According to WC, CaIn₄Bi₂ in C2/m has a formation enthalpy of -0.23 eV per atom. At the PBEsol+D3(BJ) level, Sb₂Te₃ (antimony telluride) in P2₁/m (remark: doubtful: it includes the strain energy of another functional's geometry) shows a formation enthalpy of 0.01 eV per atom. Experiment gives Sb2Te3 (rhombohedral, R-3m) a formation enthalpy of -56.5 kJ/mol (298 K). At the OFR2 level, CsK₂TlCl₄ in P2/m shows a formation enthalpy of -1.81 eV per atom. At the r2SCAN+rVV10 level, MnAu₅ in Cmmm shows a formation enthalpy of -0.15 eV per atom. At the LDA level, ordered PbSe₀.₅S₁.₅ in Fmm2 shows a formation enthalpy of -0.45 eV per atom. At the PBEsol level, Mg2MnHf3Ir6 in Immm shows a formation enthalpy of -0.68 eV per atom. At the r2SCAN+D4 level, Be4Se3O in P-43m shows a formation enthalpy of -1.19 eV per atom. At the HSE06 level, Pb5SnS4Se2 in P-3m1 shows a formation enthalpy of -0.54 eV per atom. At the PBEsol level, ZnIn₂S₂Se₂ in C2 shows a formation enthalpy of -0.60 eV per atom. According to r2SCAN, CaLaSi₂ in Cmcm has a formation enthalpy of -0.69 eV per atom. According to PBEsol, Al₃AsSb₂ in Imm2 has a formation enthalpy of -0.21 eV per atom. At the r2SCAN+D3(BJ) level, KSc₂NbO₆ in R3 (remark: doubtful: it includes the strain energy of another functional's geometry) shows a formation enthalpy of -3.26 eV per atom. At the OFR2 level, NaFe₂BiO₆ in R3 (remark: doubtful: it includes the strain energy of another functional's geometry) shows a formation enthalpy of -1.35 eV per atom. At the HSE06 level, LiTeF₆ in Fm3̄m (remark: doubtful: it includes the strain energy of another functional's geometry) shows a formation enthalpy of -2.20 eV per atom. According to LDA, CaAg₂Ga₄ in I4/mmm (remark: doubtful: it includes the strain energy of another functional's geometry) has a formation enthalpy of -0.19 eV per atom. According to r2SCAN, ordered Cd₀.₇₅Mg₀.₂₅S₀.₂₅Te₀.₇₅ in R3m has a formation enthalpy of -0.72 eV per atom. According to PET-OMat-S (machine-learned potential), CuScSe₂ in P4/mmm has a formation enthalpy of -0.94 eV per atom. At the PET-MAD-S 1.6 (machine-learned potential) level, NaLiBF₅ in C2/c shows a formation enthalpy of -3.13 eV per atom. At the SevenNet-l3i5 (machine-learned potential) level, Lu3ScTe3O4 in Amm2 shows a formation enthalpy of -2.55 eV per atom. At the r2SCAN level, CsAgSe in P6₃/mmc shows a formation enthalpy of -0.82 eV per atom. At the PET-OMAD-S (machine-learned potential) level, ordered Zn₀.₂₅Cd₀.₇₅S₀.₅Te₀.₅ in Fmm2 shows a formation enthalpy of -0.49 eV per atom. According to GAM, NbNi₂Al₃ in P4/mmm has a formation enthalpy of -0.56 eV per atom. According to SOGGA, Sn₃Si₁₁ in I4̄m2 (remark: doubtful: it includes the strain energy of another functional's geometry) has a formation enthalpy of 0.10 eV per atom. According to MACE-MPA-0 (machine-learned potential), Na₂H₄O₂BrI in Pmm2 has a formation enthalpy of -1.35 eV per atom.